Calculated properties

We ran r2SCAN+rVV10 on amorphous Si54N46 (at.%, 2.725 g/cm3) (remark: a learned potential made the glass) and found that its Cahill-Pohl minimum thermal conductivity at 300 K is 1.4 W/(m K), its Cahill-Pohl minimum thermal conductivity at high temperature is 2.0 W/(m K), its longitudinal speed of sound is 9.18 km/s and its transverse speed of sound is 5.39 km/s.
We ran r2SCAN+rVV10 on amorphous Si46H35N19 at 1.956 g/cm³ (remark: a learned potential made the glass) and found that its Cahill-Pohl minimum thermal conductivity at 300 K is 1.1 W/(m K), its Cahill-Pohl minimum thermal conductivity at high temperature is 1.3 W/(m K), its longitudinal speed of sound is 6.26 km/s and its transverse speed of sound is 3.65 km/s.
We ran r2SCAN+rVV10 on amorphous Hf0.62Si0.38O1.063N0.624 (remark: a learned potential made the glass) and found that its Cahill-Pohl minimum thermal conductivity at 300 K is 0.98 W/(m K), its Cahill-Pohl minimum thermal conductivity at high temperature is 1.1 W/(m K), its longitudinal speed of sound is 5.13 km/s and its transverse speed of sound is 2.75 km/s.
When amorphous (CaO)0.479(Al2O3)0.198(SiO2)0.323 is calculated with r2SCAN+rVV10 (remark: a learned potential made the glass), the Cahill-Pohl minimum thermal conductivity at 300 K is 1.1 W/(m K), the Cahill-Pohl minimum thermal conductivity at high temperature is 1.3 W/(m K), the longitudinal speed of sound is 6.15 km/s and the transverse speed of sound is 3.23 km/s.
We ran r2SCAN+rVV10 on amorphous (HfO2)0.565(ZrO2)0.305(Al2O3)0.073(Nb2O5)0.056 (remark: a learned potential made the glass) and found that its Cahill-Pohl minimum thermal conductivity at 300 K is 0.97 W/(m K), its Cahill-Pohl minimum thermal conductivity at high temperature is 1.1 W/(m K), its longitudinal speed of sound is 5.17 km/s and its transverse speed of sound is 2.68 km/s.
We ran r2SCAN+rVV10 on non-crystalline Si22.5Ca21.6O34.1N21.8 (remark: a learned potential made the glass) and found that its Cahill-Pohl minimum thermal conductivity at 300 K is 1.2 W/(m K), its Cahill-Pohl minimum thermal conductivity at high temperature is 1.4 W/(m K), its longitudinal speed of sound is 6.80 km/s and its transverse speed of sound is 3.76 km/s.
When amorphous Si60Al40 oxynitride with 31% N is calculated with r2SCAN+rVV10 (remark: a learned potential made the glass), the Cahill-Pohl minimum thermal conductivity at 300 K is 1.4 W/(m K), the Cahill-Pohl minimum thermal conductivity at high temperature is 1.8 W/(m K), the longitudinal speed of sound is 8.01 km/s and the transverse speed of sound is 4.53 km/s.
We ran r2SCAN+rVV10 on amorphous H40N30B20Si10 (2.261 g/cm3) (remark: a learned potential made the glass) and found that its Cahill-Pohl minimum thermal conductivity at 300 K is 1.8 W/(m K), its Cahill-Pohl minimum thermal conductivity at high temperature is 2.9 W/(m K), its longitudinal speed of sound is 9.23 km/s and its transverse speed of sound is 5.00 km/s.
When amorphous (HfO2)0.84(ZrO2)0.16 is calculated with r2SCAN+rVV10 (remark: a learned potential made the glass), the Cahill-Pohl minimum thermal conductivity at 300 K is 0.93 W/(m K), the Cahill-Pohl minimum thermal conductivity at high temperature is 1.0 W/(m K), the longitudinal speed of sound is 4.92 km/s and the transverse speed of sound is 2.52 km/s.
We ran r2SCAN+rVV10 on amorphous As20Se80 (at.%) (remark: a learned potential made the glass; its conductivities tend to be high) and found that its Cahill-Pohl minimum thermal conductivity at 300 K is 0.23 W/(m K), its Cahill-Pohl minimum thermal conductivity at high temperature is 0.23 W/(m K), its longitudinal speed of sound is 1.99 km/s and its transverse speed of sound is 1.04 km/s.
We ran r2SCAN+rVV10 on amorphous In14Ge11Te75 (remark: a learned potential made the glass; its conductivities tend to be high) and found that its Cahill-Pohl minimum thermal conductivity at 300 K is 0.24 W/(m K), its Cahill-Pohl minimum thermal conductivity at high temperature is 0.25 W/(m K), its longitudinal speed of sound is 2.28 km/s and its transverse speed of sound is 1.23 km/s.
When amorphous (La2O3)0.6(HfO2)0.4 is calculated with r2SCAN+rVV10 (remark: a learned potential made the glass), the Cahill-Pohl minimum thermal conductivity at 300 K is 0.74 W/(m K), the Cahill-Pohl minimum thermal conductivity at high temperature is 0.80 W/(m K), the longitudinal speed of sound is 4.55 km/s and the transverse speed of sound is 2.27 km/s.
We ran r2SCAN+rVV10 on amorphous Hf76Sc14Ta10 oxide (remark: a learned potential made the glass) and found that its Cahill-Pohl minimum thermal conductivity at 300 K is 0.94 W/(m K), its Cahill-Pohl minimum thermal conductivity at high temperature is 1.0 W/(m K), its longitudinal speed of sound is 4.88 km/s and its transverse speed of sound is 2.57 km/s.
When amorphous (In2O3)0.283(SnO2)0.551(Ga2O3)0.167 is calculated with r2SCAN+rVV10 (remark: a learned potential made the glass), the Cahill-Pohl minimum thermal conductivity at 300 K is 0.94 W/(m K), the Cahill-Pohl minimum thermal conductivity at high temperature is 1.1 W/(m K), the longitudinal speed of sound is 5.13 km/s and the transverse speed of sound is 2.59 km/s.
When amorphous As17Sb13Te26Se44 is calculated with r2SCAN+rVV10 (remark: a learned potential made the glass; its conductivities tend to be high), the Cahill-Pohl minimum thermal conductivity at 300 K is 0.25 W/(m K), the Cahill-Pohl minimum thermal conductivity at high temperature is 0.25 W/(m K), the longitudinal speed of sound is 2.17 km/s and the transverse speed of sound is 1.14 km/s.
When amorphous (HfO2)0.54(Al2O3)0.241(La2O3)0.219 is calculated with r2SCAN+rVV10 (remark: a learned potential made the glass), the Cahill-Pohl minimum thermal conductivity at 300 K is 0.90 W/(m K), the Cahill-Pohl minimum thermal conductivity at high temperature is 0.99 W/(m K), the longitudinal speed of sound is 4.87 km/s and the transverse speed of sound is 2.60 km/s.
We ran r2SCAN+rVV10 on amorphous Si73C14H13 (at.%, 2.281 g/cm3) (remark: a learned potential made the glass) and found that its Cahill-Pohl minimum thermal conductivity at 300 K is 1.2 W/(m K), its Cahill-Pohl minimum thermal conductivity at high temperature is 1.5 W/(m K), its longitudinal speed of sound is 7.75 km/s and its transverse speed of sound is 4.62 km/s.
We ran r2SCAN+rVV10 on amorphous (Al2O3)0.231(SiO2)0.462(Y2O3)0.2(P2O5)0.108 (remark: a learned potential made the glass) and found that its Cahill-Pohl minimum thermal conductivity at 300 K is 1.1 W/(m K), its Cahill-Pohl minimum thermal conductivity at high temperature is 1.2 W/(m K), its longitudinal speed of sound is 5.79 km/s and its transverse speed of sound is 3.19 km/s.
We ran r2SCAN+rVV10 on amorphous (Ta2O5)0.76(Nb2O5)0.24 (remark: a learned potential made the glass) and found that its Cahill-Pohl minimum thermal conductivity at 300 K is 0.77 W/(m K), its Cahill-Pohl minimum thermal conductivity at high temperature is 0.83 W/(m K), its longitudinal speed of sound is 4.14 km/s and its transverse speed of sound is 2.32 km/s.
We ran r2SCAN+rVV10 on amorphous (Al2O3)0.65(La2O3)0.35 (remark: a learned potential made the glass) and found that its Cahill-Pohl minimum thermal conductivity at 300 K is 1.0 W/(m K), its Cahill-Pohl minimum thermal conductivity at high temperature is 1.2 W/(m K), its longitudinal speed of sound is 5.84 km/s and its transverse speed of sound is 3.02 km/s.
When amorphous Zr77Zn13Nb5Te5 oxide is calculated with r2SCAN+rVV10 (remark: a learned potential made the glass), the Cahill-Pohl minimum thermal conductivity at 300 K is 1.0 W/(m K), the Cahill-Pohl minimum thermal conductivity at high temperature is 1.1 W/(m K), the longitudinal speed of sound is 5.55 km/s and the transverse speed of sound is 2.82 km/s.
We ran r2SCAN+rVV10 on amorphous Zr0.4Hf0.39Al0.21O1.703N0.128 (remark: a learned potential made the glass) and found that its Cahill-Pohl minimum thermal conductivity at 300 K is 1.0 W/(m K), its Cahill-Pohl minimum thermal conductivity at high temperature is 1.2 W/(m K), its longitudinal speed of sound is 5.53 km/s and its transverse speed of sound is 2.78 km/s.
We ran r2SCAN+rVV10 on amorphous (HfO2)0.571(Nb2O5)0.238(La2O3)0.122(SiO2)0.068 (remark: a learned potential made the glass) and found that its Cahill-Pohl minimum thermal conductivity at 300 K is 0.83 W/(m K), its Cahill-Pohl minimum thermal conductivity at high temperature is 0.91 W/(m K), its longitudinal speed of sound is 4.61 km/s and its transverse speed of sound is 2.38 km/s.
When amorphous (SnO2)0.739(In2O3)0.136(ZnO)0.125 is calculated with r2SCAN+rVV10 (remark: a learned potential made the glass), the Cahill-Pohl minimum thermal conductivity at 300 K is 0.94 W/(m K), the Cahill-Pohl minimum thermal conductivity at high temperature is 1.0 W/(m K), the longitudinal speed of sound is 5.09 km/s and the transverse speed of sound is 2.60 km/s.
We ran r2SCAN+rVV10 on amorphous C73H14Si13 at 2.051 g/cm³ (remark: a learned potential made the glass) and found that its Cahill-Pohl minimum thermal conductivity at 300 K is 1.6 W/(m K), its Cahill-Pohl minimum thermal conductivity at high temperature is 2.5 W/(m K), its longitudinal speed of sound is 9.80 km/s and its transverse speed of sound is 5.63 km/s.
When amorphous Si73Al27 oxynitride with 73% N is calculated with r2SCAN+rVV10 (remark: a learned potential made the glass), the Cahill-Pohl minimum thermal conductivity at 300 K is 1.5 W/(m K), the Cahill-Pohl minimum thermal conductivity at high temperature is 2.2 W/(m K), the longitudinal speed of sound is 9.24 km/s and the transverse speed of sound is 5.33 km/s.
We ran r2SCAN+rVV10 on amorphous Ga30Si11Te59 (remark: a learned potential made the glass; its conductivities tend to be high) and found that its Cahill-Pohl minimum thermal conductivity at 300 K is 0.30 W/(m K), its Cahill-Pohl minimum thermal conductivity at high temperature is 0.31 W/(m K), its longitudinal speed of sound is 2.64 km/s and its transverse speed of sound is 1.50 km/s.
When amorphous Ge7Sb31Se12S50 is calculated with r2SCAN+rVV10 (remark: a learned potential made the glass; its conductivities tend to be high), the Cahill-Pohl minimum thermal conductivity at 300 K is 0.30 W/(m K), the Cahill-Pohl minimum thermal conductivity at high temperature is 0.30 W/(m K), the longitudinal speed of sound is 2.45 km/s and the transverse speed of sound is 1.32 km/s.
We ran r2SCAN+rVV10 on amorphous Si63Al37 oxide (remark: a learned potential made the glass) and found that its Cahill-Pohl minimum thermal conductivity at 300 K is 1.1 W/(m K), its Cahill-Pohl minimum thermal conductivity at high temperature is 1.3 W/(m K), its longitudinal speed of sound is 6.30 km/s and its transverse speed of sound is 3.71 km/s.
When amorphous Hf67Al18La15 oxide is calculated with r2SCAN+rVV10 (remark: a learned potential made the glass), the Cahill-Pohl minimum thermal conductivity at 300 K is 0.90 W/(m K), the Cahill-Pohl minimum thermal conductivity at high temperature is 1.0 W/(m K), the longitudinal speed of sound is 4.77 km/s and the transverse speed of sound is 2.52 km/s.
We ran r2SCAN+rVV10 on amorphous (ZnO)0.698(GeO2)0.26(Ga2O3)0.042 (remark: a learned potential made the glass) and found that its Cahill-Pohl minimum thermal conductivity at 300 K is 0.89 W/(m K), its Cahill-Pohl minimum thermal conductivity at high temperature is 0.98 W/(m K), its longitudinal speed of sound is 4.82 km/s and its transverse speed of sound is 2.37 km/s.
When amorphous Si0.87Al0.13O1.766N0.113 is calculated with r2SCAN+rVV10 (remark: a learned potential made the glass), the Cahill-Pohl minimum thermal conductivity at 300 K is 1.1 W/(m K), the Cahill-Pohl minimum thermal conductivity at high temperature is 1.3 W/(m K), the longitudinal speed of sound is 6.31 km/s and the transverse speed of sound is 3.72 km/s.